Cd1 O6 Ti1 U1 (space group P$\bar{3}$1c) by DFT-r2SCAN => ΔE$_{f}$ -2.84 eV per atom
C1 N1 S2 V4 (space group P$\bar{3}$m1) by DFT-r2SCAN => ΔE$_{f}$ -0.99 eV per atom